Simulation summary

Formula	Space group	Method	Bulk modulus [GPa]
Mg4Au5Cu	P4/mmm, tetragonal	PET-OMat-S (machine-learned potential)	87